- initially bare amorphous HfO2, then modified (added HF: 2.5 per nm²), recoil ejection of OH from the surface, kick along the outward normal to the group OH as a whole, which has 3 O-Hf bonds to the surface and whose O lies 1.76 Å below the highest atom, 1.19 nm² cell at 0 K, one trajectory after a recoil of 8.592 eV: r2SCAN molecular dynamics (remark: a learned potential made the glass) kinetic energy of the OH along the normal (at 5.58 fs) 7.40 eV, kinetic energy of the OH along the normal (at 11.76 fs) 5.32 eV, kinetic energy of the OH along the normal (at 19.24 fs) 3.46 eV, kinetic energy of the OH along the normal (at 27.98 fs) 2.31 eV, kinetic energy of the OH along the normal (at 36.98 fs) 1.74 eV, kinetic energy of the OH along the normal (at 48.85 fs) 1.44 eV